Computed values

Ba2 O6 Sr1 W1 (space group No. 12) / r2SCAN meta-GGA / bulk modulus: 114 GPa
Cu2 Ni1 O4 Sn1 (space group No. 10) / r2SCAN meta-GGA / bulk modulus: 148 GPa